Simulation summary

BSi2As (I-42d, no. 122), +1.5% biaxial strain in the (001) plane by r2SCAN (remark: without LO-TO splitting) => ω_max(Γ) 734 cm^-1
BaCuO2 (Cmcm, no. 63) by HSE06 => theoretical bandgap energy 2.50 eV
Ba4FeCuO6 (C2/m, no. 12) by PBEsol (remark: doubtful: two programs disagree under PBEsol) => electron band mass 4.38 mₑ
SrCdIn2Sn (I4mm) by LDA => theoretical bandgap energy 0.00 eV